Calculated properties

Compound  Symmetry  Functional  Remark  Piezoelectric charge constant (d15) [pC/N]  Piezoelectric charge constant (d24) [pC/N]  Piezoelectric charge constant (d31) [pC/N]  Piezoelectric charge constant (d32) [pC/N]  Piezoelectric charge constant (d33) [pC/N]
La2MnO2Se2  Cmc21  r2SCAN and HSE06  signs depend on the cell's orientation  0.2  1.5  -0.8  4.9  -8.6